aqueous conversion of [Ce(C4H4O4)(H2O)8]⁺ (capped square antiprismatic, doublet, ligand bound by 1 carboxyl O) to [Ce(C4H4O4)(H2O)7]⁺ (dodecahedral, doublet, ligand bound by 1 carboxyl O), balanced by liquid water; ligand, in any protonation state: succinate
functional: ωB97M-V/SMD//B3LYP-D4 with no outer waters
remark: not checked against measurements
standard Gibbs energy change (ΔG°, 25 °C): 10.3 kJ mol⁻¹

aqueous conversion of [Y(C2H3O2)2(H2O)5]⁺ (tricapped trigonal prismatic, singlet, ligand bound by 4 carboxyl O) to [Y(C2H3O2)2(H2O)7]⁺ (tricapped trigonal prismatic, singlet, ligand bound by 2 carboxyl O), balanced by liquid water; ligand, in any protonation state: acetate
functional: ωB97M-V/SMD//B3LYP-D4 with no outer waters
remark: not checked against measurements
standard Gibbs energy change (ΔG°, 25 °C): 29.6 kJ mol⁻¹

the aqueous conversion of [ReO3(H2PO4)(H2O)2] (octahedral, singlet, ligand bound by 1 phosphoryl O, protonated at phosphoryl O ×2) to [ReO3(H3PO4)(OH)] (trigonal bipyramidal, singlet, ligand bound by 1 phosphoryl O, protonated at phosphoryl O ×3), balanced by liquid water; ligand, in any protonation state: phosphate
functional: ωB97M-V/SMD//B3LYP-D4 with 12 explicit outer waters and a learned potential's vibrations
remark: not checked against measurements; unsure by about 10 kJ/mol
standard Gibbs energy change (ΔG°, 25 °C): 12.0 kJ mol⁻¹

aqueous conversion of [Bi(C10H12N2O8)(H2O)2]⁻ (dodecahedral, singlet, ligand bound by 2 amine N and 4 carboxyl O) to [Bi(C10H12N2O8)]⁻ (octahedral, singlet, ligand bound by 2 amine N and 4 carboxyl O), balanced by liquid water; ligand, in any protonation state: ethylenediaminetetraacetate
functional: LC-ωPBE-D3(BJ)/SMD//B3LYP-D4 with no outer waters
remark: not checked against measurements
standard Gibbs energy change (ΔG°, 25 °C): -20.9 kJ mol⁻¹

aqueous conversion of [Ce(H2P2O7)(H2O)7]⁺ (capped square antiprismatic, doublet, ligand bound by 2 phosphoryl O, protonated at phosphoryl O ×2) to [Ce(H2P2O7)(H2O)7]⁺ (dodecahedral, doublet, ligand bound by 1 phosphoryl O, protonated at phosphoryl O ×2), ligand, in any protonation state: pyrophosphate
functional: PBE0-D3(BJ)/SMD//B3LYP-D4 with no outer waters
remark: not checked against measurements
standard Gibbs energy change (ΔG°, 25 °C): 4.1 kJ mol⁻¹

the aqueous conversion of [Ir(C3H2O4)(H2O)4]⁺ (octahedral, singlet, ligand bound by 2 carboxyl O) to [Ir(C3H3O4)(OH)(H2O)4]⁺ (octahedral, singlet, ligand bound by 1 carboxyl O, protonated at carboxyl O), balanced by liquid water; ligand, in any protonation state: malonate
functional: r²SCAN-D4/SMD//B3LYP-D4 with no outer waters
remark: not checked against measurements
standard Gibbs energy change (ΔG°, 25 °C): 23.9 kJ mol⁻¹

aqueous conversion of [Sc(C2H7O7P2)(H2O)6]²⁺ (square antiprismatic, singlet, ligand bound by 2 phosphoryl O, protonated at alcohol O and phosphoryl O ×3) to [Sc(C2H7O7P2)(H2O)7]²⁺ (square antiprismatic, singlet, ligand bound by 1 phosphoryl O, protonated at alcohol O and phosphoryl O ×3), balanced by liquid water; ligand, in any protonation state: 1-hydroxyethane-1,1-diphosphonate
functional: PBE0-D3(BJ)/SMD//B3LYP-D4 with no outer waters
remark: not checked against measurements
standard Gibbs energy change (ΔG°, 25 °C): 16.6 kJ mol⁻¹

aqueous conversion of [Ge(C2H5NO2)(OH)(H2O)]⁺ (trigonal pyramidal, singlet, ligand bound by 1 carboxyl O, protonated at amine N) to [Ge(C2H4NO2)(H2O)2]⁺ (seesaw, singlet, ligand bound by 1 amine N and 1 carboxyl O), balanced by liquid water; ligand, in any protonation state: glycinate
functional: r²SCAN-D4/SMD//B3LYP-D4 with no outer waters
remark: not checked against measurements
standard Gibbs energy change (ΔG°, 25 °C): 13.0 kJ mol⁻¹

aqueous conversion of [Sn(C3H2O4)(OH)3(H2O)]⁻ (distorted octahedral, singlet, ligand bound by 2 carboxyl O) to [Sn(C3H2O4)(OH)3]⁻ (trigonal bipyramidal, singlet, ligand bound by 2 carboxyl O), balanced by liquid water; ligand, in any protonation state: malonate
functional: ωB97M-V/SMD//B3LYP-D4 with no outer waters
remark: not checked against measurements
standard Gibbs energy change (ΔG°, 25 °C): 16.5 kJ mol⁻¹

the aqueous conversion of [Cr(C2H7O7P2)(H2O)5]²⁺ (octahedral, quartet, ligand bound by 1 phosphoryl O, protonated at alcohol O and phosphoryl O ×3) to [Cr(C2H7O7P2)(H2O)4]²⁺ (octahedral, quartet, ligand bound by 2 phosphoryl O, protonated at alcohol O and phosphoryl O ×3), balanced by liquid water; ligand, in any protonation state: 1-hydroxyethane-1,1-diphosphonate
functional: ωB97M-V/SMD//B3LYP-D4 with no outer waters
remark: not checked against measurements
standard Gibbs energy change (ΔG°, 25 °C): -12.0 kJ mol⁻¹

the aqueous conversion of [VO(C6H4O2)(OH)2(H2O)]⁻ (distorted octahedral, singlet, ligand bound by 2 phenolic O) to [VO2(C6H5O2)(OH)]⁻ (tetrahedral, singlet, ligand bound by 1 phenolic O, protonated at phenolic O), balanced by liquid water; ligand, in any protonation state: catecholate
functional: PBE0-D3(BJ)/SMD//B3LYP-D4 with no outer waters
remark: not checked against measurements
standard Gibbs energy change (ΔG°, 25 °C): -21.5 kJ mol⁻¹

the aqueous conversion of [Au(C10H13N2O8)(OH)]³⁻ (linear, singlet, ligand bound by 1 carboxyl O, protonated at amine N) to [Au(C10H12N2O8)]³⁻ (linear, singlet, ligand bound by 2 carboxyl O), balanced by liquid water; ligand, in any protonation state: ethylenediaminetetraacetate
functional: r²SCAN-D4/SMD//B3LYP-D4 with no outer waters
remark: not checked against measurements
standard Gibbs energy change (ΔG°, 25 °C): 14.3 kJ mol⁻¹